{"compound": "MgSc2CSb", "space_group": "P2/m", "system": "Cl substituting for C, 1 in 6", "method": "r²SCAN", "lattice constant a [Å]": 4.388, "lattice constant b [Å]": 4.626, "lattice constant c [Å]": 4.624, "mean distance from the doped site to its 6 nearest neighbours [Å]": 2.469, "change in volume per atom [%]": 3.781}
{"compound": "Ir7Ga", "space_group": "Fm-3m", "system": "Ni substituting for Ir (next to 12 Ir), 14.3% Ni", "method": "r²SCAN", "lattice constant a [Å]": 7.620, "mean distance from the doped site to its 12 nearest neighbours [Å]": 2.694, "change in volume per atom [%]": -2.452}